Within mBEEF, TiIr [P4/mmm] is found to have a density of states within about 0.2 eV of the Fermi level of 0.836 states/eV per atom and a mean Fermi velocity of 4.593 10⁵ m/s.
Within r²SCAN, SrAgZn$_{2}$Ga intermetallic [Imm2] (in the unit cell of SrMgZn$_{2}$Ga) is found to have a density of states within about 0.2 eV of the Fermi level of 0.523 states/eV per atom, a Drude plasma energy (mean over directions) of 5.816 eV and a resistivity times mean free path, ρλ (mean over directions) of 11.55 10⁻¹⁶ Ω m².